Simulation summary

Mn2SSe2 (R-3m)
functional: r2SCAN-L
calculated E_g: 0.00 eV

Hg₂Zn₃S₄Te (Imm2)
functional: DFT-r2SCAN
V/N: 23.6 Å³/atom

Cu₂Pt₃Ba (P6/mmm), uniaxial strain ∥ [0001]: -2.4%
functional: DFT-r2SCAN
lattice parameter a: 5.562 angstrom
lattice constant c: 4.006 angstrom
theoretical density: 13.15 g/cm3
average distance from each atom to its closest neighbor: 2.674 angstrom
minimum distance from Ba to its nearest neighbors: 3.211 angstrom
longest Ba bond length in the first coordination shell: 3.427 angstrom

PbS (I4/mmm)
functional: TASK
median optical transition energy: 4.202 eV